Computed values

PdAuBi3 (Pm) | r2SCAN+rVV10 | elastic modulus 40 GPa
GaAlTe2 (Cmc2_1) | r2SCAN+rVV10 | elastic modulus 34 GPa
Sc18Hf4Zn41 (P3) | r2SCAN meta-GGA | elastic modulus 141 GPa
Ta6Ga2Ge9As (C2) | r2SCAN meta-GGA | elastic modulus 282 GPa
Na2Tl5Ag3Mg2Hg2S14 (C222) | r2SCAN meta-GGA | elastic modulus 35 GPa
Zn6Ga10Ge9N26 (P3) | r2SCAN meta-GGA | elastic modulus 261 GPa
W16Mo15Ru (Cm) | r2SCAN meta-GGA | elastic modulus 358 GPa
Bi4Nb10TcTeO36 (P1) | r2SCAN meta-GGA | elastic modulus 162 GPa
CuHgBeAlTe4 (I-4) | r2SCAN meta-GGA | elastic modulus 66 GPa
Sc3Ti4WN8 (R-3m) | r2SCAN meta-GGA | elastic modulus 449 GPa
CaW4Ru45Os6 (P-6m2) | r2SCAN meta-GGA | elastic modulus 469 GPa
Y7MoSi8O28 (P1) | r2SCAN meta-GGA | elastic modulus 161 GPa